Calculated properties

In experiments on SO3 (phase not stated), the density is 2.285 g/cm³ (195 K).
Q: What does r2SCAN+D3(BJ) give for SO3 (P-421c)?
A: The a-axis lattice constant is 9.210 Å, the c-axis length is 4.888 Å, the theoretical density is 2.565 g/cm3, the mean distance to the closest neighbouring atom is 1.455 Å, the minimum first-shell distance around O is 1.398 Å and the distance from O to its farthest first-shell neighbor is 1.643 Å.